Simulation summary

tetragonal CaO2Sr in No. 141, +3% uniaxial strain parallel to [110]; r2SCAN+D3(BJ)-ATM; lowest optical phonon at the zone centre (negative if imaginary) 135.8 cm⁻¹; mean electronic relative permittivity 3.525; long-wavelength refractive index (mean over directions) 1.878
cubic AuWZr2 in No. 225; HSE06 hybrid DFT; lowest optical phonon at the zone centre (negative if imaginary) 117.3 cm⁻¹
monoclinic CdHgSTe in No. 8; Stillinger-Weber (force field); lowest optical phonon at the zone centre (negative if imaginary) 49.22 cm⁻¹
tetragonal CNiRh2Zn in No. 123; r2SCAN meta-GGA; lowest optical phonon at the zone centre (negative if imaginary) 55.88 cm⁻¹